First-principles data

Ag2AsSe3 in Imm2, no. 44, (0 1 0) face, 18.0 Å film | rVV10 (remark: doubtful: it includes the strain energy of another functional's geometry) | surface energy: 0.40 J/m^2